Calculated properties

We ran r2SCAN meta-GGA on V-doped 3C-SiC (F-43m, 7.6×10²⁰ cm⁻³, 1.56% of Si sites substituted) (periodic array of neutral dopants, at the undoped r2SCAN lattice, a competing form, site symmetry -43m) (remark: not checked against measurements) and found that its total energy relative to the favored structure with -42m site symmetry is 0.12 eV, its ⟨dNN⟩ around V is 1.963 Å, its displacement of the V atom from its ideal lattice site is 0.00 Å and its M_tot per dopant is 1 μB.